At the DFT-LDA level, 4Hb-TaS2 in P63/mmc shows a DOS near E_F (about ±0.4 eV) of 0.530 states/eV per atom.